Computed values

r2SCAN+rVV10 predicts that hexagonal Mn1 Rb6 Te4 [P6_3mc] has a 5p orbital population per Te atom (occupied states) of 5.3 and a Te 5p-band center vs. VBM (occupied states) of -0.97 eV.
r2SCAN meta-GGA gives hexagonal Mn1 Sn1 Zr1 [P6_3/mmc] a mean net atomic charge of Zr from Bader analysis of 1.08 e, a mean net atomic charge of Mn from Bader analysis of 0.04 e and a mean net atomic charge of Sn from Bader analysis of -1.12 e.
r2SCAN+rVV10 predicts that orthorhombic Cl5 Cs4 Rb1 [Immm] has a mean net atomic charge of Cs from Bader analysis of 0.85 e, a mean net atomic charge of Rb from Bader analysis of 0.86 e and a mean net atomic charge of Cl from Bader analysis of -0.85 e.
HSE06 hybrid DFT predicts that Na3GaCr2O6 [C2/m] has a calculated band gap Eg of 5.27 eV.
r2SCAN meta-GGA predicts that monoclinic Al2 Hf4 In5 [P2/m] has an E_form of -0.29 eV atom⁻¹.
r2SCAN meta-GGA gives tetragonal N2 Sr1 [I4/mmm] a mean net atomic charge of Sr from Bader analysis of 1.54 e and a mean net atomic charge of N from Bader analysis of -0.77 e.
r2SCAN shifted to the HSE06 gap predicts that triclinic Hf1 O8 Zr3 [P-1] has a static refractive index n(0) of 2.10, a high-frequency dielectric constant of 4.42, a n at 589 nm of 2.14, a long-wavelength birefringence of 0.078, a Δn at 589 nm of 0.084 and an Abbe number Vd of 41.
r2SCAN+rVV10 gives triclinic C22H26CdN8O6 [P-1] an energy spacing of the two uppermost valence bands of 0.20 eV.
r2SCAN+rVV10 predicts that monoclinic Bi1 Cl6 Tm1 [C2] has a conduction-band effective mass along b of 3.5 m_0, an electron effective mass along a of 4.0 m_0 and an effective electron mass along c* of 17 m_0.
r2SCAN meta-GGA gives LiBaHg2F8 [P-1] an E_form of -2.33 eV atom⁻¹.
r2SCAN+rVV10 gives C5H9DyN2O8 [C2221] an electron density-of-states effective mass of 9.0 m_0, a Nc at 300 K of 6.8e+20 cm⁻³, an energy difference between the first and second conduction bands of 0.01 eV, an effective mass of holes of 6.3 m_0, a density-of-states mass md* for holes of 6.9 m_0 and a hole effective density of states (Nv) at 300 K of 4.5e+20 cm⁻³.
r2SCAN meta-GGA predicts that La2Pd8Sb [Amm2] has an electric field gradient (EFG) Vzz at lanthanum nuclei of -4.11 ×10²¹ V/m², a quadrupole asymmetry parameter for lanthanum of 0.99, an absolute value of the nuclear quadrupole coupling constant of lanthanum of 20.5 MHz, a highest La NQR frequency of 3.93 MHz, an electric field gradient (EFG) Vzz at antimony nuclei of 5.65 ×10²¹ V/m² and a quadrupole asymmetry parameter for antimony of 0.72.
r2SCAN meta-GGA predicts that trigonal Al2 Au2 Ba1 Ca1 [P-3m1] has a mean net atomic charge of Ba from Bader analysis of 1.29 e, a mean net atomic charge of Ca from Bader analysis of 1.37 e, a mean net atomic charge of Au from Bader analysis of -2.23 e and a mean net atomic charge of Al from Bader analysis of 0.89 e.
r2SCAN meta-GGA predicts that GeSi2As4 [I-42m] has an electric field gradient (EFG) Vzz at germanium nuclei of -0.72 ×10²¹ V/m², a quadrupole asymmetry parameter for germanium of 0.00, an absolute value of the nuclear quadrupole coupling constant of germanium of 3.39 MHz, a highest Ge NQR frequency of 0.565 MHz, an electric field gradient (EFG) Vzz at silicon nuclei of 0.21 ×10²¹ V/m² and a quadrupole asymmetry parameter for silicon of 0.00.
r2SCAN meta-GGA predicts that Pd4Ag3Te [I4/mmm] has a Fermi-level density of states of 0.42 per eV per atom.
r2SCAN meta-GGA gives cubic Ag1 Cu1 F6 K2 [Fm-3m] a splitting between the top valence band and the next same-spin band of 0.00 eV.
r2SCAN+rVV10 predicts that triclinic C16H17ClN4OS [P-1] has an energy above the convex hull of 247 meV/atom, a cohesive energy of 4.82 eV atom⁻¹ and a ρ of 1.41 g cm⁻³.
r2SCAN meta-GGA predicts that orthorhombic Ca1 Ge1 N2 [Pna2_1] has an electric field gradient (EFG) Vzz at calcium nuclei of -4.17 ×10²¹ V/m², a quadrupole asymmetry parameter for calcium of 0.38, an absolute value of the nuclear quadrupole coupling constant of calcium of 4.11 MHz, a highest Ca NQR frequency of 0.869 MHz, an electric field gradient (EFG) Vzz at germanium nuclei of -2.83 ×10²¹ V/m² and a quadrupole asymmetry parameter for germanium of 0.78.
r2SCAN+rVV10 gives monoclinic Ba2(H2PO3)2(C2O4) [C2/c] an energy spacing of the two uppermost valence bands of 0.00 eV.
r2SCAN+rVV10 gives trigonal Ba1 Cl6 Mg2 [P-31m] an effective mass of holes in the a–b plane of 9.2 m_0 and a hole mass parallel to the c-axis of 2.9 m_0.
r2SCAN meta-GGA gives tetragonal B2 Co2 Y1 [I4/mmm] an electric field gradient (EFG) Vzz at yttrium nuclei of -9.69 ×10²¹ V/m², a quadrupole asymmetry parameter for yttrium of 0.00, an electric field gradient (EFG) Vzz at cobalt nuclei of 1.31 ×10²¹ V/m², a quadrupole asymmetry parameter for cobalt of 0.00, an absolute value of the nuclear quadrupole coupling constant of cobalt of 13.3 MHz and a highest Co NQR frequency of 2.86 MHz.
r2SCAN+rVV10 gives orthorhombic Sb1 Te2 Y3 [Immm] a 4d orbital population per Y atom (occupied states) of 2.2, a 5s orbital population per Sb atom (occupied states) of 1.5, a band center ε_5s − EF of occupied Sb states of -10.17 eV, a 5p orbital population per Sb atom (occupied states) of 3.9, a band center ε_5p − EF of occupied Sb states of -3.21 eV and a 5s orbital population per Te atom (occupied states) of 1.6.
r2SCAN shifted to the HSE06 gap predicts that monoclinic Ca5 S6 Sn1 [C2/m] has a threshold energy for direct absorption of 1 per micrometer of 3.23 eV, a calculated E_onset − Eg of 0.56 eV, a threshold energy for direct absorption of 10 per micrometer of 3.83 eV, a direct absorption coefficient at 589 nm of 0.00 per μm and an ideal solar cell efficiency for a 0.5 μm thick absorber with direct absorption only of 2.2 %.
r2SCAN meta-GGA predicts that rhombohedral Au1 Co1 Se2 [R-3m] has a resistivity–mean free path product along the worst axis of 719 ×10⁻¹⁶ Ω m².
r2SCAN+rVV10 gives monoclinic Ba2 Rb3 Te6 U1 [C2/m] a U-projected spin moment magnitude from a calculation with spin-orbit coupling of 1.52 Bohr magnetons.
r2SCAN meta-GGA predicts that Cu2MoO4 [Fd-3m] has a me* of 2.00 m_0.
r2SCAN with spin–orbit coupling gives orthorhombic Ca1 In1 P1 [Pnma] a band gap Eg including spin-orbit coupling (r2SCAN) of 0.31 eV.
r2SCAN meta-GGA predicts that tetragonal Nb1 W1 [P4/nmm] has an interband imaginary permittivity ε″ at 3 eV of 21 and an interband imaginary permittivity ε″ at 5 eV of 24.
r2SCAN+rVV10 gives tetragonal Ba1 Ca3 Se4 [P4/mmm] an effective mass of holes in the a–b plane of 0.47 m_0 and a hole mass parallel to the c-axis of 2.2 m_0.
r2SCAN shifted to the HSE06 gap gives monoclinic Cd2 Na3 O6 Sb1 [C2/m] a threshold energy for direct absorption of 1 per micrometer of 3.84 eV, a calculated E_onset − Eg of 0.69 eV, a threshold energy for direct absorption of 10 per micrometer of 4.54 eV, a direct absorption coefficient at 589 nm of 0.00 per μm and an ideal solar cell efficiency for a 0.5 μm thick absorber with direct absorption only of 0.6 %.
r2SCAN meta-GGA predicts that orthorhombic Au1 Hf4 Zn3 [Pmm2] has an E_form of -0.29 eV atom⁻¹.
HSE06 hybrid DFT predicts that orthorhombic B4 Ho1 W1 [Pbam] (remark: 4f levels left out) has a calculated band gap Eg of 0.40 eV.